Q: What does DFT (r2SCAN) give for a-SiBBaOx (Si:B:Ba = 67:28:5) (remark: a learned potential made the glass)?
A: The zero-frequency dielectric constant is 4.25.